First-principles data

crystal	space group	theory	closest Pt–Al contact distance [Å]	closest Pd–Al contact distance [Å]	closest La–Pt contact distance [Å]
AlPtPdLa	P-6m2	r2SCAN	2.58	2.65	3.09